Rh2Sn/AlGaN2(0001) stack by r2SCAN with HSE06 band edges (remark: this method failed its lab check) → Schottky barrier Φ_n 1.80 eV, Schottky barrier Φ_p 2.38 eV
Si→Sb substitution at the TiSi(111)/Si(001) junction interface, 1.12×10¹⁴ atoms/cm² by r²SCAN (remark: an idealized interface; this method failed its lab check) → Φ_Bn 0.27 eV, p-type Schottky barrier height 0.51 eV
ScNiGa2 on diamond(111) by r2SCAN with HSE06 band edges (remark: this method failed its lab check) → Schottky barrier Φ_n 4.04 eV, Schottky barrier Φ_p 1.25 eV
MgIn/GaN(0001) stack by r2SCAN with HSE06 band edges (remark: this method failed its lab check) → Schottky barrier Φ_n 0.87 eV, Schottky barrier Φ_p 2.28 eV